First-principles data

| Compound | Space group | System | Theory | Surface energy σ [J/m2] |
|---|---|---|---|---|
| intermetallic Hf2CoSn | P2_1/m | (0 1 0) facet, thickness t = 3.6 Å | DFT (PBEsol) | 1.81 |
| intermetallic Pd5Zn4Al | P4/mmm | (1 1 0) facet, thickness t = 6.6 Å | DFT (PBEsol) | 1.36 |